First-principles data

compound	system	method	remark	result
wurtzite-type GaN with lithium substituted on 16.7% and niobium on 16.7% of the cation sites	stress-free, one quasi-random Ga32Li8Nb8N48 cell	r2SCAN+rVV10	not checked against measurements; the gap is narrow, which makes responses unsure	longitudinal sound velocity v$_{33}$^D 6.15 km s⁻¹
amorphous In-Ga-Zn oxide (In:Ga:Zn = 3:1:1)	O atom (neighbours In at 2.09 Å (which has 5 O), In at 2.12 Å (5 O), In at 2.12 Å (5 O); 2.35 Å from the defect) at an O vacancy (charge 0; the missing O was bonded to 3 In and 1 Ga; nearest metals In at 1.7 Å, Ga at 1.7 Å, In at 2.6 Å, In at 2.8 Å and In at 3.5 Å), 1 eV broadening, energy scale calibrated to ZnO's measured peak	LAK with a full core hole on r2SCAN geometries	such values missed their lab check; a learned potential made the glass	oxygen K-edge photoabsorption onset (defined by σ reaching 0.25 Mb) 530.96 eV; E$_{centroid}$ (O K-edge XAS, 528–548 eV) 538.40 eV; O K-edge XAS peak position (1st of 4 peaks) 532.3 eV; O K-edge XAS peak position (peak 2 of 4) 537.0 eV; E$_{peak}$ (O K-edge absorption, peak 3 of 4) 540.0 eV; O K-edge XAS peak position (4th of 4 peaks) 542.2 eV
grain-boundary C in fcc Cu, S11 (332)[1$\bar{1}$0] symmetric tilt boundary	one solute atom per 1.20 nm²	DFT (PBEsol)	the same calculation in r2SCAN missed its lab check	solute trapping energy at the most stable trap site relative to an interstitial site in bulk Cu, negative if trapped -0.96 eV
Al(CH$_{3}$)$_{2}$Cl$_{2}$* → Al(CH$_{3}$)$_{2}$Cl* + Cl* on Al/Sc-terminated Al$_{3}$Sc(111)	-	optB88-vdW//rev-vdW-DF2	this method puts whole depositions too far uphill	reaction energy E$_{rxn}$, non-interacting separate adsorbates -0.31 eV